{"formula": "Na2Pb7", "sg": "P-3m1, #164", "xc": "DFT-PBEsol", "density of states within about 0.4 eV of the Fermi level [states/eV per atom]": 0.528}
{"formula": "Bi2Sb2SeSTe4", "sg": "Cm, #8", "xc": "MACE-MPA-0+D3(BJ) (machine-learned potential)", "lowest optical phonon at the zone centre (negative if imaginary) [cm⁻¹]": 39.81}
{"formula": "CdInGaSe4", "sg": "I-4, #82", "xc": "DFT-r2SCAN", "mean electron effective mass [electron masses]": 0.15}
{"formula": "In6Se5S", "sg": "Cm, #8", "xc": "PBE+D3(BJ)", "hole mass (harmonic mean over directions) [m_e]": 0.120}
{"formula": "Ag2Cu2Al(11-20) surface", "sg": "R3m, #160", "case": "t_film = 8.4 Å", "xc": "DFT-PBEsol", "mean distance to the nearest neighbour [Å]": 2.530, "distance between the film's outermost nuclei [Å]": 7.315, "shortest distance between two atoms [Å]": 2.399}
{"formula": "Si2GeSn", "sg": "P-4m2", "case": "Sb substituting for Sn, under +0.75% of biaxial strain in the (001) plane, 1 in 8", "xc": "MACE-MPA-0 (machine-learned potential)", "substitution energy [eV]": 0.2}
{"formula": "fcc Ir", "case": "substitutional cobalt dopant, on 1 of 27 sublattice sites", "xc": "DFT-PBEsol", "density of states within about 0.4 eV of the Fermi level [states/eV per atom]": 0.925, "spin polarisation near the Fermi level [%]": 1.61, "net spin moment of the cell [μB]": 1.224, "largest spin moment on one atom [μB]": 0.791}
{"formula": "zincblende GaN(110) surface", "sg": "F-43m, #216", "case": "t_film = 6.4 Å", "xc": "DFT-PBEsol", "calculated band gap [eV]": 1.6, "expt.": "bulk GaN (zincblende, F-43m): band gap 3.3 eV (0 K, direct)"}